Simulation summary

We ran r2SCAN+rVV10 on atomic N adsorbed on α-cristobalite SiO2(101) with 2.4 OSiMe3 and 2.4 OH per nm² (at an adsorbate coverage of 0.61 per square nanometre) (remark: not checked against measurements; one of several forms of this termination; at best metastable, as a reacted form is lower in r2SCAN+rVV10) and found that its adsorption energy (negative if bound) is -0.15 eV and its adsorption energy (against half a free N2 molecule) is 4.65 eV.